DFT results

| Formula | Symmetry | System | Method | Remark | Result |
|---|---|---|---|---|---|
| Pb2GeSi5 | Cmm2 | +1.6% uniaxial strain along [001] | GGA-PBE | - | largest Ge–ligand distance in the first coordination shell 2.705 Å; mean transverse normal strain -0.456 % |
| ordered In0.25Sc0.25Al0.5N | Pm, No. 6 | - | GGA-PBE | - | theoretical smallest direct gap 2.126 eV |
| anatase HfO2 | - | - | DFT-LDA | doubtful: it includes the strain energy of another functional's geometry | energy difference ΔE with respect to the Pbca phase 63.45 meV/atom |
| LiVO2 | R3m | - | GGA-PBE | doubtful | E_form -2.19 eV/atom |
| ordered Ge0.625Si0.375 | P3m1, No. 156 | +1.2% uniaxial strain along [1-100] | GFN1-xTB (tight binding) | without LO-TO splitting | ω_max(Γ) 425 cm-1 |
| ordered Nb0.5Ta0.5C | P4/mmm, No. 123 | - | DFT-LDA | - | average volume per atom 10.8 Å³/atom |
| ZrSnS4 | - | ultrathin sheet | r²SCAN | - | ionization potential (IP) 6.85 eV |
| TaBiV2O10 | Pm, No. 6 | on the lattice of TaNbV2O10 | HSE | - | theoretical energy gap 1.35 eV |
| calcio-olivine (Ca2SiO4) | - | - | GGA-PBEsol | - | average electron effective mass 0.54 m_0 |
| B2NP | P3m1, No. 156 | +1% uniaxial strain along [1-100], other dimensions held | GGA-PBEsol | - | lowest optical phonon frequency at Γ (imaginary shown as negative) 265.3 cm-1 |
| AuScSTe | R3m, No. 160 | - | PBE+D3(BJ) | - | E_form -0.72 eV/atom |
| ordered Si3.5Ge0.5C3 | R3m, No. 160 | at 2 GPa | DFT-LDA | - | DOS near EF (about ±0.4 eV) 0.128 states/eV per atom |